DFT results

When Cs2Na2SeIBr (I4mm) is calculated with GGA-PBEsol, the formation enthalpy is -1.38 eV per atom.
We ran MACE-MPA-0 (machine-learned potential) on ScAgSe2 (R3m) and found that its formation enthalpy is -1.10 eV per atom.
We ran HSE on AlB2-type BaGa<sub>2</sub> (remark: doubtful: it includes the strain energy of another functional's geometry) and found that its formation enthalpy is -0.52 eV per atom.
We ran r²SCAN on Ge<sub>3</sub>SeTe<sub>2</sub> (#71) and found that its formation enthalpy is -0.03 eV per atom.
When hafnium(IV) selenide (#61) is calculated with HSE (remark: doubtful: it includes the strain energy of another functional's geometry), the formation enthalpy is -1.35 eV per atom.
When ordered Mg<sub>0.5</sub>Cd<sub>0.25</sub>Zn<sub>0.25</sub>Se (#160) is calculated with PET-MAD-S 1.6 (machine-learned potential), the formation enthalpy is -1.13 eV per atom.
When HfSnS<sub>2</sub>Te<sub>2</sub> (#156) is calculated with DFT-LDA, the formation enthalpy is -0.59 eV per atom.
When PbSnO3 (Cmcm) is calculated with HSE, the formation enthalpy is -1.36 eV per atom.